Calculated properties

crystal & space group & theory & remark & result \\
\hline
Pb₄SnTe₅ & C2/m & DFT-LDA & doubtful & directional harmonic mean hole mass ⟨1/mh*⟩⁻¹ 0.061 m0 \\
Rb2GaScO4 & P2/m & DFT-LDA & - & directional harmonic mean hole mass ⟨1/mh*⟩⁻¹ 1.169 m0 \\
KCuAgBiCl₆ & R3 & vdW-DF-cx & doubtful: it relaxed to a cell whose proportions differ from the given one's by over 8% & directional harmonic mean hole mass ⟨1/mh*⟩⁻¹ 3.718 m0 \\
Mg2CuInS4 & I-42m & HLE16 & doubtful & directional harmonic mean hole mass ⟨1/mh*⟩⁻¹ 1.155 m0 \\
RbNbS2 & P-6m2 & GGA-PBEsol & - & directional harmonic mean hole mass ⟨1/mh*⟩⁻¹ 0.408 m0; isotropic shear modulus μ (Hill approximation) 47.88 GPa; modulus of elasticity (Hill average) 118.7 GPa; C11 140.2 GPa; C12 50.20 GPa \\
Li₂H₆SO₃ & Amm2 & r2SCAN+D3(BJ) & doubtful & directional harmonic mean hole mass ⟨1/mh*⟩⁻¹ 1.258 m0 \\
Cu₂HgSiSTe₃ & Cm & HSE & - & directional harmonic mean hole mass ⟨1/mh*⟩⁻¹ 0.250 m0 \\
Mg₂Sn₂P₃As & C2 & SOGGA & - & directional harmonic mean hole mass ⟨1/mh*⟩⁻¹ 0.231 m0; isotropic shear modulus μ (Hill approximation) 23.86 GPa; modulus of elasticity (Hill average) 63.13 GPa; νH 0.323; longitudinal wave speed cL in a polycrystal 4.944 km/s \\
CsKNa2Se2 & P4mm & MS0 & - & directional harmonic mean hole mass ⟨1/mh*⟩⁻¹ 1.368 m0 \\
ScZnInO₄ & Imma & r²SCAN & doubtful & directional harmonic mean hole mass ⟨1/mh*⟩⁻¹ 3.399 m0 \\
AsSI & C2/m & GLLB-SC & - & directional harmonic mean hole mass ⟨1/mh*⟩⁻¹ 0.548 m0 \\
ZrGeO₄ (zirconium germanate) & Pmn2₁ & r²SCAN & - & directional harmonic mean hole mass ⟨1/mh*⟩⁻¹ 1.815 m0 \\
MgP₂O₆ (magnesium metaphosphate) & C2/m & HISS+SOC & doubtful & directional harmonic mean hole mass ⟨1/mh*⟩⁻¹ 1.774 m0 \\
Na₃LiSn₂O₆ & P1 & MS0 & doubtful & directional harmonic mean hole mass ⟨1/mh*⟩⁻¹ 2.752 m0 \\
KLi₂As & R3m & GGA-PBEsol & doubtful: the gap is so narrow that the bands may be inverted & directional harmonic mean hole mass ⟨1/mh*⟩⁻¹ 0.505 m0 \\
Rb₃HCl₂ & P3̄m1 & GAM & - & directional harmonic mean hole mass ⟨1/mh*⟩⁻¹ 6.367 m0; isotropic shear modulus μ (Hill approximation) 7.96 GPa; modulus of elasticity (Hill average) 20.21 GPa; C11 23.59 GPa; C12 9.08 GPa \\
NaPt₂Se₃ & R3̄m & SCAN & - & directional harmonic mean hole mass ⟨1/mh*⟩⁻¹ 0.646 m0 \\
KLiCdSe₂ & P3m1 & TM & doubtful: the cell isn't fully relaxed & directional harmonic mean hole mass ⟨1/mh*⟩⁻¹ 0.539 m0 \\
ZnAlAsO & Pca2₁ & AK13 & - & directional harmonic mean hole mass ⟨1/mh*⟩⁻¹ 0.833 m0 \\
ScLiO2 & R-3m & DFT-LDA & - & directional harmonic mean hole mass ⟨1/mh*⟩⁻¹ 1.121 m0 \\
Li₂SiSe₃ & Cc & r²SCAN & doubtful & directional harmonic mean hole mass ⟨1/mh*⟩⁻¹ 0.754 m0 \\
Sr₂AuP & Fm3̄m & GGA-PBEsol & - & directional harmonic mean hole mass ⟨1/mh*⟩⁻¹ 0.151 m0; isotropic shear modulus μ (Hill approximation) 30.66 GPa; modulus of elasticity (Hill average) 76.64 GPa; C11 108.9 GPa; C12 22.13 GPa \\
In₂Al₄AsP₃Sb₂ & C2 & optB88-vdW & doubtful & directional harmonic mean hole mass ⟨1/mh*⟩⁻¹ 0.314 m0 \\
SnHfGe2O7 & C2 & r²SCAN & - & directional harmonic mean hole mass ⟨1/mh*⟩⁻¹ 1.966 m0 \\